First-principles data

formula  symmetry  case  functional  remark  result
bare (110)-oriented tungsten surface  -  Br atom (bonded to 3 W of the surface; one of 2 alike) of reacted Br2 (split into 2 × Br (on W)), areal coverage of 0.88 per square nanometer  r2SCAN ΔSCF on r2SCAN+rVV10 geometries  its lab check passed, but had no case like this; other products may be lower  BE(Br 3d5/2) relative to the Fermi edge with single-line experimental calibration 69.83 eV
monolayer of MoS2, then modified (S replaced by 2 O: 8.6 per nm²)  -  recoil ejection of MoO from the surface, MoO (bridging ligands included) given a 11.96 eV kick normal to and out of the surface, 3 Mo-S, 3 Mo-O and 1 O-Mo bonds to the surface, Mo lying 3.35 Å below the top atom, 1.40 nm² lateral cell, 0 K, one MD run, desorbing fragment = kicked atoms with retained ligands, minus any that broke loose  r2SCAN molecular dynamics  -  decelerating force on the departing fragment at 125.77 fs 0.47 eV/Å; decelerating force on the departing fragment at 167.59 fs -0.07 eV/Å; decelerating force on the departing fragment at 221.59 fs 0.42 eV/Å
hydroxylated α-cristobalite SiO₂(101) (single silanols, 4.9 OH/nm²)  -  band of the bend of OH bonded to In (mixed with the torsion of OH bonded to Si; Si-O stretch of OH bonded to In and Si; 2 modes per cell) at the reacting site before the step In-O-H* + HfCl4 → In-O-HfCl3* + HCl (earlier: InMe3 binds at O-H and loses Me as CH4, then H2O replaces the grafted group's Me with OH, releasing CH4 (twice)), lateral cell size 1.6 nm²  GGA-PBEsol  such values missed their lab check in r2SCAN+rVV10  harmonic vibrational frequency (intensity-weighted average) 878 cm⁻¹
gallium vacancy near the heterointerface of pseudomorphic Al₀.₅Ga₀.₅N grown on GaN(0001)  -  1.6 Å into the GaN from interface 2 (N-face (0001̄) GaN against Al₀.₅Ga₀.₅N), site bonded to 4 N  r2SCAN meta-GGA  one site in one model; one charge is only metastable; the defect moves or rebonds away from this site; not converged with the cell's size; the same calculation in HSE06 missed its lab check  thermodynamic charge-state transition energy (+4/+3) from the valence band top of GaN -0.47 eV
tetragonal (P42/nmc) Hf0.5Zr0.5O2 with Sr on 6.25% of the cation sites and W on 6.25% of the cation sites  -  stress-free, one quasi-random Hf14Zr14Sr2W2O64 cell  r2SCAN+rVV10  this method missed its lab check; the tetragonal cell is distorted, and is tetragonal only on average; functionals disagree widely  mean static k value at fixed strain 41.5; lowest principal static dielectric constant at constant strain 21.6; intermediate principal static dielectric constant (strain-clamped) 45.8; largest eigenvalue of the static dielectric tensor at fixed strain 57.1
bare InAs(110)  -  etch step *InCl2 + Cl2(g) → *InCl2-Cl + Cl (on 1 As) (Cl2 splitting its Cl-Cl bond; once the site has reacted with 2 Cl2), 1.57 nm² cell  HSE06-D3(BJ)//r2SCAN+rVV10  not checked against measurements; a higher saddle may lie on the way; a lower path may exist; the saddle covers only a later part of the step; the saddle may be that of another motion  ΔE‡ relative to the adsorbed state 0.28 eV; energy of the transition state relative to the isolated reactants -0.19 eV
a bilayer of HfSSe (Se-Hf-S from the bottom) on GaSe midway between AbbA BaC and AbbA CbA stacking  -  sites lettered from the bottom, anions in capitals, strained to a common lattice  HSE06-D3(BJ) on r2SCAN+rVV10 geometries  not checked against measurements; sensitive to the layer spacing, which this method didn't relax  ΔE vs. AbbA BaC stacking 11.54 meV per unit cell
ScAl  Pm3̄m, no. 221  Au diffusion by exchange with a vacancy, at an Al lattice site with a paired Al vacancy, rich limits bounded by the pure elements or by spontaneously forming vacancies, no competing compounds included  optB86b-vdW on r2SCAN geometries  the same calculation in r2SCAN missed its lab check; the whole cell distorts, so it may depend on the cell's size; an upper bound; diffusion in real samples may be far faster  diffusion activation energy at the equilibrium vacancy concentration under Sc-rich conditions 2.82 eV; diffusion activation energy at the equilibrium vacancy concentration under Al-rich conditions 3.77 eV
amorphous indium zinc oxide with an atomic In:Zn ratio of 1:2  -  O atom (bonded to 1 In and 3 Zn at 1.91 to 2.40 Å), defect-free, melt-quenched sample 3  HSE06 on r2SCAN geometries  such values missed their lab check; a learned potential made the glass  C_Q(¹⁷O) 3.23 MHz
V_O carrying 2 extra H atoms near the Al₂O₃/GaN(0001) heterointerface  -  2.7 Å deep in a-Al₂O₃ on Ga-face GaN (0001), interface 1  r2SCAN meta-GGA  one site in one model; includes a wider rearrangement of the stack; a lower structure may be missing; not checked against measurements  binding energy (positive if bound) relative to 2 separate atoms of interstitial H 5.1 Å into the amorphous Al2O3 (Fermi level at mid-gap of GaN) -3.09 eV; binding energy (positive if bound) relative to 2 separate atoms of interstitial H 5.1 Å into the amorphous Al2O3 (Fermi level at the CBM of GaN) 0.64 eV
hydrogenated amorphous silicon, with 10% H (modelled as H12Si108)  -  one Kr atom, at one cell's lowest site, centred 2.57 Å from the nearest atom of the undisturbed glass, closest contact Kr to H 2.68 Å, at rest  r2SCAN+rVV10  a learned potential made the glass  highest harmonic frequency of the guest (host atoms fixed) 80 cm⁻¹; 2nd highest harmonic vibrational wavenumber of the guest in the rigid glass 60 cm⁻¹; 3rd highest harmonic normal-mode frequency of the gas species with the glass network fixed 40 cm⁻¹
5-atom Bi cluster on the bare, p(2×2)-reconstructed Ge(100) surface with buckled dimers  -  lowest-lying isomer found, unreacted with the support  rev-vdW-DF2  the same calculation in r2SCAN+rVV10 missed its lab check  energy released per atom on forming the adsorbed cluster from free gas-phase atoms (positive if exothermic) 2.97 eV; energy to split into supported clusters of 3 and 2 atoms 0.03 eV
IGZO  P2/m, no. 10  Au_Ga center, Ga and Zn ordered in rows, charge -1, spin 1/2, about Cs symmetry, nucleus: Zn with 5 O at 1.99 to 2.12 Å, 3.13 Å from the atom with the most spin, mean of 2 alike  DD-PBE0 on HSE06 geometries  -  eQV_zz/h (⁶⁷Zn) -11.3 MHz; atomic spin population (Voronoi partitioning) -0.001 electrons
luzonite Ga3AlAs4  P-43m  vanadium (V, which isn't a vacancy) on Ga's site, an ordered alloy, in the growth that favours it most, with chemical potentials relative to the elements of -0.57 eV for V and -0.15 eV for Ga  r2SCAN with HSE06 band edges  not converged with the cell's size; not checked against measurements  E_form at the VBM (q = +1) 1.40 eV
isolated Mn adatom on Pt(111) under 1.5% biaxial compressive strain  -  -  transition-state theory on RPBE with r2SCAN+rVV10's prefactor  not checked against measurements  adatom hop rate per path along the easy diffusion direction at 25 °C 1.2e+10 s⁻¹; adatom hop rate per path along the easy diffusion direction at 100 °C 3.5e+10 s⁻¹; adatom hop rate per path along the easy diffusion direction at 250 °C 1.2e+11 s⁻¹
substitutional H on one Al site 5.8 Å below the Al-terminated RuAl(100) surface  -  side-of-vacancy site for H, vacancy formation energy included  BEEF-vdW on rescaled rev-vdW-DF2 geometries  the same calculation in rev-vdW-DF2 missed its lab check on pure metals  E_f(H_Al) with μ_H = ½ E(H₂, g) and μ_Al from bulk Al 4.11 eV
wurtzite gallium(III) nitride  -  Re_Ga center, charge state +2, 2 unpaired electrons, free-carrier scattering neglected, defect concentration 1 × 10²⁰ cm⁻³, directionally averaged  HSE06 (partly with r2SCAN force constants) + T-matrix and Boltzmann transport  the same calculation in r2SCAN missed its lab check on dopants that give free carriers; leaves out scattering by the defect's spin or reorientation; from a small supercell, whose images affect the defect strongly  lattice thermal conductivity at 300 K with defect scattering from the mass difference only 115 W/m-K
transition state of the gas-phase ligand exchange Rh(EtCp)(CO)2 + Al(CH3)3 → Rh(CH3)(CO)2 + Al(EtCp)(CH3)2  -  singlet PES, step 1/2  ωB97X-D3(BJ)  -  absolute value of the imaginary frequency 145 cm⁻¹; total Hirshfeld charge of the reactant 1 fragment 0.25 e
tantalum mononitride  P6̄2m, no. 189  Co hopping between interstitial positions  optB86b-vdW on r2SCAN geometries  not checked against measurements  activation energy for migration in the [001] direction 1.71 eV; 3D migration barrier 2.82 eV
the reaction HCOOH* → CHOH* + O* on Rh(211) precovered with 5.6 Cl per nm²  -  1.07 nm² cell  r2SCAN+rVV10//rev-vdW-DF2  not checked against measurements; the slab's lower magnetic state isn't used  reaction energy for separately adsorbed reactants and products 0.60 eV
SiCl₃N(CH₃)₂_ads → SiCl₂N(CH₃)₂_ads + Cl_ads on silicon-terminated Mo₅Si₃(110)  -  -  r2SCAN+rVV10//rev-vdW-DF2  the same calculation in rev-vdW-DF2 missed its lab check; the saddle is mainly another motion than the bond's breaking  forward barrier Ea,fwd, referenced to the adsorbed reactant 0.51 eV; energy of the activated complex relative to the reactant in the gas phase -0.11 eV
one Zn atom on free-standing monolayer 1H-MoTe2 with two Te vacancies, one in each face and as close as they can be  -  -  HSE06+rVV10 on r2SCAN+rVV10 geometries  not checked against measurements; the path didn't fully converge; may not be converged; assumes that the spin changes freely; leaving the opening costs more; at its deepest site the atom has taken the place of one Mo, which it pushed off  out-of-plane migration barrier through the layer, starting at the deepest site 1.06 eV
the reaction SiI2CH3* → SiICH3* + I* on Si-terminated ZrSi2(021) (axes c < a < b)  -  -  RPBE//rev-vdW-DF2  -  forward barrier Ea,fwd, referenced to the adsorbed reactant 0.35 eV
diamond cubic Si  Fd-3m  Au on Si's site next to interstitial Mn, charge 0, spin 2, about Cs symmetry, nucleus: Au with 4 Si at 2.33 to 2.47 Å and 1 Mn at 2.54 Å, part of the defect, 2.54 Å from the atom with the most spin  DD-PBE0 on HSE06 geometries  sensitive to the k-mesh  atomic spin population (Voronoi partitioning) -0.071 electrons